DFT results

Q: What does r²SCAN+rVV10 give for TaNi2Te2 [Pnma]?
A: The formation energy is -0.39 eV per atom.

Q: What does r²SCAN+rVV10 give for titanyl nitrate [#12]?
A: The formation energy is -1.17 eV per atom.

Task: estimate the DFT (r2SCAN) result for Sr7P2O4 [#139].
Answer: formation energy -2.15 eV per atom

Task: estimate the r²SCAN+rVV10 result for CoAlCrBSe6 [#12].
Answer: formation energy -0.53 eV per atom

Task: estimate the optB86b-vdW result for the gold selenide AuSe3 [#13].
Answer: formation energy -0.02 eV per atom

Task: estimate the r²SCAN+U result for KMgFe(PO4)2 [#14].
Answer: formation energy -2.56 eV per atom

Task: estimate the r²SCAN+rVV10 result for Ca2PbSnTeSe3 [#47].
Answer: formation energy -1.33 eV per atom

Task: estimate the DFT (r2SCAN) result for K3Mg2Mn4Zn6P9 [#8].
Answer: formation energy -0.54 eV per atom

Q: What does r²SCAN+rVV10 give for the aluminum zirconium selenide AlZr2Se6 [#11]?
A: The formation energy is -1.30 eV per atom.

Task: estimate the r²SCAN+rVV10 result for the niobium cobalt arsenide NbCo2As3 [#187] (no spin).
Answer: formation energy -0.39 eV per atom

Q: What does r²SCAN+rVV10 give for Bi4O5S [Cc]?
A: The formation energy is -1.21 eV per atom.

Q: What does r²SCAN+U give for Cu8Cd2Fe4Sc2Sb2O21 [P1]?
A: The formation energy is -1.57 eV per atom.

Q: What does DFT (r2SCAN) give for pyrite cobalt disulfide?
A: The formation energy is -0.46 eV per atom.
In experiments on it, the formation enthalpy is -150.9 kJ/mol (cattierite, 298 K).

Task: estimate the DFT (r2SCAN) result for the Cu-In compound Cu6In [#176].
Answer: formation energy 0.02 eV per atom

Task: estimate the DFT (r2SCAN) result for ZnHfMoO6 [Pbcn].
Answer: formation energy -2.56 eV per atom

Task: estimate the DFT (r2SCAN) result for the Ni-Pd-Ag compound NiPd2Ag [#123].
Answer: formation energy -0.02 eV per atom